First-principles data

| compound | case | method | remark | result |
|---|---|---|---|---|
| adlayer of hfac on Ir(100) | 1.86 nm² cell, hfac: hexafluoroacetylacetonate | optB88-vdW//rev-vdW-DF2 | not checked against measurements | average formation energy ΔE_form per adsorbed species at 0.5 adsorbates/nm², with gaseous H2O, CH4, HF and H2 as references 7.58 eV; average formation energy ΔE_form per adsorbed species at 1.1 adsorbates/nm², with gaseous H2O, CH4, HF and H2 as references 7.53 eV; average formation energy ΔE_form per adsorbed species at 1.6 adsorbates/nm², with gaseous H2O, CH4, HF and H2 as references 7.52 eV; average formation energy ΔE_form per adsorbed species at 2.1 adsorbates/nm², with gaseous H2O, CH4, HF and H2 as references 7.70 eV; average formation energy ΔE_form per adsorbed species at 2.7 adsorbates/nm², with gaseous H2O, CH4, HF and H2 as references 8.04 eV |
| chemisorbed atomic F adlayer on mixed Al/Cu-terminated θ-CuAl2(101) | surface cell area 1.41 nm² | RPBE//rev-vdW-DF2 | not checked against measurements | mean formation energy per adsorbate at 0.7 per nm², against F2(g) -4.04 eV |
| cyclopentadienyl overlayer on Ni2Al3(10-11) (Al-terminated) | surface cell area 1.21 nm² | RPBE//rev-vdW-DF2 | not checked against measurements | average formation energy per adsorbate with respect to CH4 and H2 gases, 0.8 adsorbates/nm² 5.74 eV; average formation energy per adsorbate with respect to CH4 and H2 gases, 1.7 adsorbates/nm² 5.90 eV; average formation energy per adsorbate with respect to CH4 and H2 gases, 2.5 adsorbates/nm² 6.10 eV; average formation energy per adsorbate with respect to CH4 and H2 gases, 3.3 adsorbates/nm² 6.44 eV; average formation energy per adsorbate with respect to CH4 and H2 gases, 4.1 adsorbates/nm² 6.76 eV; average formation energy per adsorbate with respect to CH4 and H2 gases, 5.0 adsorbates/nm² 7.23 eV |